Computed values

CH2OH adsorbed on the Al/Ni-terminated NiAl(110) surface by RPBE//rev-vdW-DF2 (remark: the same calculation in rev-vdW-DF2 missed its lab check) => formation energy (against CH4(g), H2O(g) and H2(g)) 2.04 eV
amorphous Ga-Zn oxide (Ga:Zn = 1:5), O atom (of a hydroxyl; neighbours Zn at 1.99 Å (which has 4 O), Zn at 2.09 Å (4 O), Zn at 2.10 Å (4 O); H at 0.968 Å; 0.97 Å from the defect) at interstitial H (charge +1; as a hydroxyl; nearest metals Zn at 2.4 Å, Zn at 2.6 Å, Zn at 2.6 Å, Zn at 3.0 Å and Ga at 3.0 Å) by LAK ΔSCF on r²SCAN geometries (remark: a learned potential made the glass; without the cell's charged background, about 0.2 eV higher per unit of positive charge) => core-level O 1s binding-energy shift (relative to its element's mean in the defect-free film) 2.20 eV